Simulation summary

## a-InGaZnO4 (6.9 OH/nm²), band of the bend of OH bonded to In and Zn (the lower in wavenumber of 2 such; one mode per cell) at the reacting site after the step O-H* + O-AlMe2* → (O)2AlMe* + CH4 (earlier: AlMe3 monomer binds at O-H and loses Me as CH4), 1.2 nm² supercell
r2SCAN+rVV10 results
remark: such values missed their lab check in r2SCAN+rVV10; one small patch, and a learned potential made the glass; noisy force constants; the product may have lower forms; less sure, as it couples to atoms that were held
harmonic wavenumber: 597 cm^-1